{"compound": "C6H18B10O2", "space_group": "P-1", "system": "(001) surface", "method": "r2SCAN+rVV10", "ionization potential (IP) [eV]": 6.96}
{"compound": "LiSc2GaO", "space_group": "P4/mmm, tetragonal", "system": "(1 0 2) surface plane", "method": "r²SCAN", "E_vac − EF [eV]": 3.19}
{"compound": "YSb3Te6", "space_group": "P21/m, monoclinic", "method": "r²SCAN", "calculated density [g/cm^3]": 5.85, "formation energy ΔEcp relative to the most competing phases [meV/atom]": 36, "cohesive energy [eV atom⁻¹]": 3.02}
{"compound": "ordered In0.75Al0.25Sb", "space_group": "P-43m, cubic", "method": "a search for surface states (r2SCAN+rVV10)", "calculated extent of unoccupied surface states into the band gap [eV]": 0.00, "calculated extent of occupied surface states into the band gap [eV]": 0.00, "calculated energy range of the band gap covered by surface states [eV]": 0.00}
{"compound": "ZrS2", "space_group": "R-3m", "method": "r2SCAN+rVV10", "calculated density [g/cm^3]": 3.43, "formation energy ΔEcp relative to the most competing phases [meV/atom]": 26, "cohesive energy [eV atom⁻¹]": 5.81, "experiment": "ZrS2 (P-3m1): cohesive energy = 5.98 eV per atom (heats of formation); ZrS2 (hexagonal, P-3m1): density = 3.87 g/cm³"}
{"compound": "Ba3SrTi4O12", "space_group": "I4mm", "system": "(211) surface", "method": "r²SCAN", "E_surf [J m⁻²]": 1.03}
{"compound": "Cu2C3S3", "space_group": "P-1", "method": "r²SCAN", "bulk modulus B [GPa]": 62}
{"compound": "Sc2GeTe4", "space_group": "Imma, orthorhombic", "method": "r2SCAN+rVV10", "magnetic moment per atom [Bohr magnetons per atom]": 0.00}
{"compound": "BiAl(BO3)2", "space_group": "C2", "method": "r²SCAN", "calculated density [g/cm^3]": 4.35, "formation energy ΔEcp relative to the most competing phases [meV/atom]": 25, "cohesive energy [eV atom⁻¹]": 5.96}
{"compound": "Ca2RhZn6", "space_group": "P-3m1", "system": "(11-20) surface", "method": "r²SCAN", "E_vac − EF [eV]": 3.44}
{"compound": "pyrargyrite (Ag3SbS3)", "space_group": "R3c", "method": "r²SCAN", "calculated density [g/cm^3]": 5.63, "formation energy ΔEcp relative to the most competing phases [meV/atom]": 9, "cohesive energy [eV atom⁻¹]": 3.07, "experiment": "density = 5.8 g/cm³ (pyrargyrite)"}
{"compound": "ScZr7N8", "space_group": "C2/m, monoclinic", "method": "r2SCAN+rVV10", "magnetic moment per atom [Bohr magnetons per atom]": 0.00}
{"compound": "Cu5Al", "space_group": "C2/m", "method": "r²SCAN", "calculated band-gap energy [eV]": 0.00}
{"compound": "pyrochlore Y2Hf2O7", "space_group": "Fd-3m", "system": "neutral Hf vacancy", "method": "r²SCAN", "change in total cell magnetization due to one vacancy [μ_B]": 2}
{"compound": "ZnAl2GeN4", "space_group": "I-42m, tetragonal", "method": "r2SCAN+rVV10", "magnetic moment per atom [Bohr magnetons per atom]": 0.00}
{"compound": "gadolinium aluminum garnet (Gd3Al5O12)", "system": "Ni_i", "method": "r²SCAN", "remark": "with the framework broken", "binding energy of a single interstitial Ni atom [eV]": -4.77}
{"compound": "Ta3Al", "space_group": "Pm-3n, cubic", "system": "(1 0 0) surface plane", "method": "r2SCAN+rVV10", "E_vac − EF [eV]": 4.08}
{"compound": "Na2Ba2FeTi3Si4O18", "space_group": "P1", "method": "r2SCAN+U", "remark": "the magnetic order is undecided", "magnetic moment per atom [Bohr magnetons per atom]": 0.13}
{"compound": "Sr2(O2)F2", "space_group": "C2/m, monoclinic", "system": "(1 1 -1) surface plane", "method": "r2SCAN+rVV10", "E_surf [J m⁻²]": 0.59}
{"compound": "Ag2BeSnSe4", "space_group": "I-4, tetragonal", "method": "r2SCAN+rVV10", "shear modulus [GPa]": 16, "modulus of elasticity [GPa]": 43}
{"compound": "zinc-blende Ge0.5Si0.5", "system": "(2 1 0) surface plane", "method": "r²SCAN", "E_surf [J m⁻²]": 1.41}
{"compound": "Y6WO12", "space_group": "R-3, rhombohedral", "system": "(21-31) surface plane", "method": "r²SCAN", "E_surf [J m⁻²]": 1.04}
{"compound": "AgPS", "space_group": "Pnma, orthorhombic", "method": "derived from HSE06, and from the study of doping limits (r2SCAN, against HSE06's band edges)", "separation of the n-type and p-type Fermi-level pinning energies [eV]": 1.54}
{"compound": "Y2AuGa3", "space_group": "P3m1, trigonal", "method": "r²SCAN", "magnetic moment per atom [Bohr magnetons per atom]": 0.00}